{"formula": "Ra2NaO6Br", "sg": "Fm-3m", "xc": "LDA", "conduction-band effective mass [m_0]": 0.40}
{"formula": "Li2SiF6", "sg": "P-31m", "xc": "PBEsol", "conduction-band effective mass [m_0]": 0.70}
{"formula": "AlCdAgS3", "sg": "Cm", "xc": "r2SCAN", "conduction-band effective mass [m_0]": 0.21}
{"formula": "In2AgAsS2", "sg": "I-4m2", "xc": "rMGGAC", "conduction-band effective mass [m_0]": 0.14}
{"formula": "ZrHf2Ba3O9", "sg": "Cmmm", "xc": "AK13", "conduction-band effective mass [m_0]": 0.61}
{"formula": "As2SnSe5", "sg": "P1", "xc": "r²SCAN+D3(BJ)", "conduction-band effective mass [m_0]": 0.68}
{"formula": "Rb3SeO4H", "sg": "P-43m", "xc": "r²SCAN+D4", "conduction-band effective mass [m_0]": 0.89}
{"formula": "MgCd3STe3", "sg": "R3m", "xc": "PBEsol", "conduction-band effective mass [m_0]": 0.10}
{"formula": "AgKF2", "sg": "P63/mmc", "xc": "r2SCAN", "conduction-band effective mass [m_0]": 0.58}
{"formula": "YLi2SbTe3Se", "sg": "Pm", "xc": "PBEsol", "remark": "doubtful", "conduction-band effective mass [m_0]": 0.40}
{"formula": "TlRb2CsCl4", "sg": "P2/m", "xc": "LDA", "conduction-band effective mass [m_0]": 0.61}
{"formula": "Zn5HgCdO7", "sg": "R3m", "xc": "HSE06", "conduction-band effective mass [m_0]": 0.22}